First-principles data

[r2SCAN meta-GGA] rhombohedral CaPdCu2 (space group R3m, No. 160): ΔHf = -0.27 eV/atom
[PET-OMAD-S (machine-learned potential)] AgZnInTe2Se (space group P1): ΔHf = -0.32 eV/atom
[r2SCAN meta-GGA] monoclinic Mg2HgSeTe2 (space group Cm, No. 8): ΔHf = -0.86 eV/atom
[HSE06+D3(BJ)] tetragonal Lu3BiO4Br4 (space group I4mm, No. 107): ΔHf = -2.70 eV/atom
[RPA@PBEsol] trigonal Co3PtNi2 (space group P3m1, No. 156) (remark: doubtful: it includes the strain energy of another functional's geometry): ΔHf = 0.00 eV/atom
[AM05] orthorhombic HfZrV2Sn2 (space group Cmcm, No. 63) (remark: doubtful: it includes the strain energy of another functional's geometry): ΔHf = -0.26 eV/atom
[AM05] hexagonal Ta2Ti2MoP5 (space group P-6m2, No. 187): ΔHf = -0.98 eV/atom
[r2SCAN meta-GGA] trigonal SrCaAu2Sn2 (space group P-3m1, No. 164): ΔHf = -0.78 eV/atom